Simulation summary

Al3Au2Sr3 (Cmcm) by r²SCAN -> Sr 4d projected DOS at the Fermi level (states/eV per Sr atom) 0.60, Au 5d projected DOS at the Fermi level (states/eV per Au atom) 0.092, Al 3p projected DOS at the Fermi level (states/eV per Al atom) 0.73